{"compound": "orthorhombic ScHfZn3", "space_group": "Cmcm, No. 63", "method": "DFT (r2SCAN)", "optical absorption per unit volume of a small spherical particle in water between 400 and 700 nm [μm²/μm³]": 22, "optical absorption per unit volume of a small spherical particle in water between 700 and 1350 nm [μm²/μm³]": 6.5}
{"compound": "triclinic C10H9BrN4S", "space_group": "P-1, No. 2", "method": "r2SCAN+rVV10", "effective mass of electrons [mₑ]": 4.40}